* HfC, (001) film, about 12 Å thick, with V for the outermost Hf: GGA-PBE (remark: doubtful) DOS near EF (about ±0.2 eV) 0.258 states/eV per atom
* HfSnSe₄ (space group C2/m), two-dimensional (2D) nanosheet, number of layers: 1: PBE+D3(BJ) mean distance to the closest neighbouring atom 2.670 Å, thickness between the outermost atoms 3.368 Å, unit-cell parameter a 3.779 Å, b-axis lattice constant 13.15 Å
* WMoS₄, In(Mo) in a sheet, +1% in-plane biaxial strain, 25% In doping: rSCAN largest local spin magnetic moment μ_spin 0.342 μ_B
* L10 MgIn(110) surface, 11.6 Å thick layer: LDA surface energy σ 0.68 J m-2
* In₃Al₂PAs₄(11-20) surface (space group R3m), 8.4 Å thick layer: GGA-PBEsol theoretical minimum direct energy gap 1.283 eV
* CuGaI₄ (space group I-4), Ni(Cu), 1/5 substitution: PET-OMat-S (machine-learned potential) substitution energy E_sub 0.85 eV
* MoSTe (space group R3m), sheet, 1 layer: PBE+D3(BJ) theoretical electronic band gap 1.16 eV
* PbSnO₂ (space group P4mm), two-dimensional (2D) nanosheet, thickness of 2 layers: LDA theoretical electronic band gap 1.24 eV
* InGa₄As₄Sb (space group R3m): PET-OMat-S+D3(BJ) (machine-learned potential) incompressibility 59 GPa
* HfSTe (space group P3m1), two-dimensional (2D) nanosheet, thickness of 3 layers: PBE+D3(BJ) DOS near EF (about ±0.2 eV) 0.221 states/eV per atom
* B2 VFe(110) surface, 12.2 Å thick layer: GGA-PBE (remark: doubtful) net magnetic moment μ 0.23 μB per atom
* Sn₃S₂TeSe₃, two-dimensional (2D) nanosheet: PBE+D3 (remark: doubtful: it includes the strain energy of another functional's geometry) formation enthalpy -0.26 eV/atom
* WPdSi (space group P-62m): PET-OMat-S (machine-learned potential) incompressibility 222 GPa
* gold, Pt(Au), 1/27 substitution: MS2 (remark: doubtful: it includes the strain energy of another functional's geometry) substitution energy E_sub -0.07 eV
* Hf₃Zr₂S₁₀ (space group C2/m), two-dimensional (2D) nanosheet, number of layers: 1: LDA theoretical electronic band gap 1.07 eV
* TaWSi4 (space group Cmmm), (010) surface, 15.9 Å film: r2SCAN+SOC (remark: doubtful: it includes the strain energy of another functional's geometry) surface energy σ 2.31 J m-2
* rock-salt zinc monoxide(001) surface, 10.8 Å thick layer: GGA-PBE ionization energy 5.17 eV; vs expt.: ZnO (P63mc): ionisation energy = 7.82 eV (photoemission threshold)
* Ge₃C (space group R3m): GGA-PBE DOS near EF (about ±0.2 eV) 0.147 states/eV per atom, Fermi velocity averaged over the Fermi surface 4.089 10⁵ m/s
* SrAlGe (space group P-6m2), neutral V(Sr), 24-atom cell, chemical potentials of the pure elements: PET-OMat-S (machine-learned potential) defect formation energy 2.17 eV
* Bi₄Se₃Te₃ (space group Cm), neutral Te(Bi) (site 3 of 4), 30-atom cell, chemical potentials of the pure elements: rVV10 defect formation energy 1.20 eV
* SnGe2S3Se3 (space group P31m), sheet, 1 layer: r2SCAN+rVV10 energy of cleavage 0.28 J m-2
* zinc-blende SiGe(110) surface, d_slab = 7.9 Å, hydrogen termination: HSE theoretical minimum direct energy gap 1.990 eV
* MgAl3 (space group Cmmm), Zn substituting for Mg, 1 in 8: GGA-PBE substitution energy E_sub -0.10 eV
* molybdenum digermanide, thin film exposing the (001) face, t ≈ 12 Å, outermost Ge atoms replaced with Al: LDA DOS near EF (about ±0.2 eV) 0.770 states/eV per atom
* W₄Ge₃Si₅ (space group Amm2), Sn(Ge) (site 2 of 3), 1/6 substitution: r2SCAN+SOC (remark: doubtful: it includes the strain energy of another functional's geometry) substitution energy E_sub 1.18 eV
* WMo₄(010) surface (space group Fmmm), 8.9 Å thick layer: GGA-PBEsol mean distance to the closest neighbouring atom 2.649 Å, slab thickness between the outermost nuclei 6.529 Å, shortest nearest-neighbor distance 2.640 Å
* GeBi₂Se₂Te₂ (space group Pmm2): GGA-PBE formation enthalpy -0.14 eV/atom
* LiCuIn2Te4 (space group I-4), neutral Li vacancy, under +2% of biaxial strain in the (001) plane, 32-atom cell, from the pure elements: PET-MAD-S 1.6 (machine-learned potential) defect formation energy 2.13 eV
* alpha-diplatinum silicide(100) surface, 9.8 Å thick layer: GGA-PBE (remark: doubtful: it includes the strain energy of another functional's geometry) surface energy σ 1.59 J m-2
* Be₂Al₃GaO₈ (space group Pm): GGA-PBEsol (remark: doubtful: it includes the strain energy of another functional's geometry) energy relative to the composition-weighted average of BeGa₂O₄ and BeAl₂O₄ in their P21/m forms 5.398 meV per atom
* antimony(III) sulfide, Cd(Sb) (5-fold site) in a sheet, 25% Cd doping: LDA (remark: doubtful) work function φ 5.50 eV
* lithium indate(100) surface (space group I4₁/amd), 10.8 Å thick layer: GGA-PBE E_vac − E_CBM 3.64 eV